Pd2NiGa in P4/mmm by r2SCAN → crystal density 10.44 g/cc, nearest-neighbor distance averaged over all atoms 2.640 Å, unit cell dimension a 3.913 Å, c-axis lattice parameter 3.545 Å, mean bond length between the Pd site and its 12 nearest neighbours 2.682 Å
C8H10N2Se6 in P1 by rVV10 → crystal density 2.827 g/cc, nearest-neighbor distance averaged over all atoms 1.300 Å, unit cell dimension a 6.020 Å, cell length b 6.294 Å, c-axis lattice parameter 10.10 Å, avg. 1NN shell distance (Se site) 1.743 Å
rhombohedral ZnTiO3 in R-3, no. 148, R-3 order with 38% unlike pairs by HSE06 → crystal density 5.116 g/cc, nearest-neighbor distance averaged over all atoms 1.884 Å, unit cell dimension a 5.080 Å, c-axis lattice parameter 28.11 Å
Sc2RuFeO6 in P4/mmm by r2SCAN → crystal density 5.118 g/cc, nearest-neighbor distance averaged over all atoms 2.059 Å, unit cell dimension a 5.416 Å, c-axis lattice parameter 3.792 Å, mean bond length between the Sc site and its 12 nearest neighbours 2.699 Å
C18H22P2O4 in P-1 by HSE06+D3 → crystal density 1.310 g/cc, nearest-neighbor distance averaged over all atoms 1.131 Å, unit cell dimension a 7.062 Å, cell length b 7.526 Å, c-axis lattice parameter 9.807 Å, mean bond length between the P site and its 2 nearest neighbours 1.715 Å
orthorhombic Hf4CoCu3 in Pmm2, no. 25 by r2SCAN → crystal density 12.13 g/cc, nearest-neighbor distance averaged over all atoms 2.618 Å, unit cell dimension a 3.219 Å, cell length b 4.124 Å, c-axis lattice parameter 9.932 Å, mean bond length between the Hf site and its 7 nearest neighbours 2.720 Å
Hf3Cr5 in Cmmm by PBEsol (remark: doubtful) → crystal density 10.98 g/cc, nearest-neighbor distance averaged over all atoms 2.642 Å, unit cell dimension a 6.267 Å, cell length b 8.845 Å, c-axis lattice parameter 4.339 Å, mean bond length between the Hf site and its 8 nearest neighbours 2.708 Å
tetragonal NiAl2B2 in P4/mbm, no. 127 by r2SCAN → crystal density 4.627 g/cc, nearest-neighbor distance averaged over all atoms 2.041 Å, unit cell dimension a 5.412 Å, c-axis lattice parameter 3.290 Å, mean bond length between the Ni site and its 4 nearest neighbours 2.178 Å